{"formula": "Al₄Cu₁₁Ag", "sg": "P4̄m2", "case": "(001) plane strained biaxially by +0.5%", "xc": "DFT (PBE)", "strain along the (001) plane normal [%]": -0.613}
{"formula": "FeRu", "sg": "P4/nmm", "case": "+1.5% biaxial strain in the (001) plane", "xc": "DFT (PBEsol)", "strain along the (001) plane normal [%]": -1.827}
{"formula": "SnSi₃", "sg": "P4̄m2", "case": "(001) plane strained biaxially by -3%", "xc": "DFT (PBE)", "strain along the (001) plane normal [%]": 2.338}
{"formula": "Zr₃Hf₃O₂", "sg": "C2", "case": "(001) plane strained biaxially by +2%", "xc": "DFT (PBEsol)", "strain along the (001) plane normal [%]": -1.417}
{"formula": "rutile-type vanadium difluoride", "case": "(001) plane strained biaxially by +1%", "xc": "DFT (PBEsol)", "strain along the (001) plane normal [%]": -0.874}
{"formula": "TiZrN₂", "sg": "P4/mmm", "case": "(001) plane strained biaxially by -2.4%", "xc": "DFT (PBE)", "strain along the (001) plane normal [%]": 1.242}
{"formula": "anti-Ruddlesden-Popper Ca₄Sb₂O", "case": "(001) plane strained biaxially by -1%", "xc": "DFT (PBEsol)", "strain along the (001) plane normal [%]": 0.607}
{"formula": "GaMnCu₂Se₄", "sg": "I4̄", "case": "(001) plane strained biaxially by -0.8%", "xc": "DFT (PBE)", "strain along the (001) plane normal [%]": 1.040}
{"formula": "Sn₃Sr₂BaO₉", "sg": "P4/mmm", "case": "(001) plane strained biaxially by -1.6%", "xc": "DFT (PBEsol)", "strain along the (001) plane normal [%]": 0.932}
{"formula": "T′-phase neodymium copper oxide", "case": "(001) plane strained biaxially by -3%", "xc": "DFT (PBE)", "strain along the (001) plane normal [%]": 1.840}
{"formula": "manganese(IV) oxide (MnO₂)", "sg": "P4₂nm", "case": "(001) plane strained biaxially by +3%", "xc": "r2SCAN meta-GGA", "strain along the (001) plane normal [%]": -1.946}
{"formula": "Nb₂Ta₂CN₃", "sg": "I4/mmm", "case": "(001) plane strained biaxially by +3%", "xc": "r2SCAN meta-GGA", "strain along the (001) plane normal [%]": -1.244}
{"formula": "dimolybdenum nitride (Mo₂N)", "sg": "I4₁/amd", "case": "(001) plane strained biaxially by -0.5%", "xc": "DFT (PBEsol)", "strain along the (001) plane normal [%]": 0.516}
{"formula": "In₂CO", "sg": "P4/mmm", "case": "(001) plane strained biaxially by +1%", "xc": "DFT (PBE)", "strain along the (001) plane normal [%]": -0.717}
{"formula": "VScCa₂O₆", "sg": "I4/m", "case": "(001) plane strained biaxially by -2%", "xc": "DFT (PBE)", "strain along the (001) plane normal [%]": 1.386}
{"formula": "HfZrPb₂O₆", "sg": "P4mm", "case": "(001) plane strained biaxially by +1%", "xc": "DFT (PBE)", "strain along the (001) plane normal [%]": -0.954}
{"formula": "Mn₂HfSr₃O₉", "sg": "P4mm", "case": "(001) plane strained biaxially by -2.25%", "xc": "r2SCAN meta-GGA", "strain along the (001) plane normal [%]": 2.927}
{"formula": "AlInSb₂", "sg": "P4̄m2", "case": "(001) plane strained biaxially by +1%", "xc": "DFT (PBEsol)", "strain along the (001) plane normal [%]": -1.071}
{"formula": "InAlP2", "sg": "P-4m2", "case": "+1.6% biaxial strain in the (001) plane", "xc": "DFT (PBE)", "strain along the (001) plane normal [%]": -1.690}
{"formula": "EuRu2GaAs", "sg": "I4mm", "case": "+1.5% biaxial strain in the (001) plane", "xc": "DFT (PBE)", "strain along the (001) plane normal [%]": -1.461}
{"formula": "ZrCo₂Si₂", "sg": "I4/mmm", "case": "(001) plane strained biaxially by +1%", "xc": "DFT (PBEsol)", "strain along the (001) plane normal [%]": -0.759}
{"formula": "hafnium titanate (HfTiO₄)", "sg": "I4̄m2", "case": "(001) plane strained biaxially by +2.4%", "xc": "DFT-LDA", "strain along the (001) plane normal [%]": -3.029}
{"formula": "Zr₃HfO₈", "sg": "P4̄m2", "case": "(001) plane strained biaxially by +0.75%", "xc": "DFT (PBEsol)", "strain along the (001) plane normal [%]": -0.303}
{"formula": "PtFe₂Ru", "sg": "P4/mmm", "case": "(001) plane strained biaxially by +0.5%", "xc": "DFT (PBEsol)", "strain along the (001) plane normal [%]": -0.592}
{"formula": "defect chalcopyrite mercury selenogallate", "case": "(001) plane strained biaxially by -1%", "xc": "r2SCAN meta-GGA", "strain along the (001) plane normal [%]": 1.130}
{"formula": "ZrTiO4", "sg": "I-4m2", "case": "-1% biaxial strain in the (001) plane", "xc": "DFT (PBE)", "strain along the (001) plane normal [%]": 1.372}
{"formula": "Zr₂TiHfO₈", "sg": "I4̄2m", "case": "(001) plane strained biaxially by +1.5%", "xc": "r2SCAN meta-GGA", "strain along the (001) plane normal [%]": -0.887}
{"formula": "Cu₄Ag₂Ni", "sg": "I4mm", "case": "(001) plane strained biaxially by -1.5%", "xc": "DFT (PBEsol)", "remark": "doubtful", "strain along the (001) plane normal [%]": 3.082}
{"formula": "NiCo₄Fe₅", "sg": "P4/mmm", "case": "(001) plane strained biaxially by +0.5%", "xc": "DFT (PBEsol)", "strain along the (001) plane normal [%]": -0.685}
{"formula": "Co₆NbTa", "sg": "P4/mmm", "case": "(001) plane strained biaxially by +0.8%", "xc": "DFT (PBEsol)", "strain along the (001) plane normal [%]": -0.752}
{"formula": "rutile TiO2", "sg": "P42/mnm", "case": "-2% biaxial strain in the (001) plane", "xc": "DFT (PBEsol)", "strain along the (001) plane normal [%]": 1.447}
{"formula": "strontium aluminum niobate (Sr₂AlNbO₆)", "sg": "P4/mmm", "case": "(001) plane strained biaxially by +1.6%", "xc": "DFT-LDA", "strain along the (001) plane normal [%]": -0.992}